Calculated properties

Lu$_{2}$O$_{3}$ (110) [Ia$\bar{3}$] with a VN (100) [Fm$\bar{3}$m] overlayer | r²SCAN+rVV10 (remark: this method failed a lab check: work of separation) | work of separation: 1.38 J/m²